formula; space group; functional; result; experiment
ReO3-type HfCaF6; -; r2SCAN; "density 3.59 g/cm³; energy above competing phases 26 meV/atom; cohesive energy 5.85 eV/atom"; -
K2MgF4; I4/mmm; r2SCAN; "density 2.88 g/cm³; energy above competing phases -3 meV/atom; cohesive energy 4.39 eV/atom"; density = 2.88 g/cm³ (pycnometry)
CsNaSb2S4; P2/c; r2SCAN+rVV10; "density 3.74 g/cm³; cohesive energy 3.30 eV/atom"; -
Li11Si6As5Te22; C2; r2SCAN+rVV10; "density 4.58 g/cm³; energy above competing phases 76 meV/atom; cohesive energy 3.07 eV/atom"; -
NaOCN (sodium cyanate); R3m; r2SCAN; "density 1.94 g/cm³; cohesive energy 5.12 eV/atom"; density = 1.937 g/cm³ (F5_1 type)
LiMg2Hg2Al; Pmma; r2SCAN; "density 7.02 g/cm³; cohesive energy 1.78 eV/atom; states at Fermi level 0.268 per eV per atom"; -
NiLaPH2; P63/mmc; r2SCAN; "density 6.20 g/cm³; energy above competing phases -41 meV/atom; cohesive energy 4.21 eV/atom; states at Fermi level 0.16 per eV per atom"; -
Bi2Sr2ICl; P4/nmm; rev-vdW-DF2; "density 6.37 g/cm³; energy above competing phases 35 meV/atom; states at Fermi level 0.16 per eV per atom"; -
GeBr2 (germanium dibromide); Pbcn; optB86b-vdW; density 4.19 g/cm³; -
Cs2S; P63/mmc; r2SCAN+rVV10; "density 4.47 g/cm³; energy above competing phases 34 meV/atom; cohesive energy 2.79 eV/atom"; Cs2S (Pnma): density = 4.15 g/cm³ (pycnometric), cohesive energy = 2.74 eV per atom (heats of formation)
silver telluride AgTe2; Pnnm; r2SCAN; "density 6.82 g/cm³; energy above competing phases 13 meV/atom; cohesive energy 2.51 eV/atom; states at Fermi level 0.49 per eV per atom"; -
AcSI; P4/nmm; vdW-DF-cx; "density 6.62 g/cm³; energy above competing phases -22 meV/atom"; -